Calculated properties

[r2SCAN] NaGd4S5 in Immm: K_0 = 79 GPa
[r²SCAN+U] NiNbO3 in P-1: K_0 = 190 GPa
[r²SCAN+rVV10] Al4Te2Se3 in C2/m: K_0 = 59 GPa
[r²SCAN+rVV10] BaP2 in P2_1/c: K_0 = 42 GPa
[r²SCAN+rVV10] vacancy-ordered double perovskite Cs2WCl6 in Fm-3m: K_0 = 16 GPa
[r2SCAN] Ni7Pt in Fm-3m: K_0 = 206 GPa
[r²SCAN+rVV10] NdBrF2 in P2_1/m: K_0 = 57 GPa
[r2SCAN] La6N5 in C2/m: K_0 = 92 GPa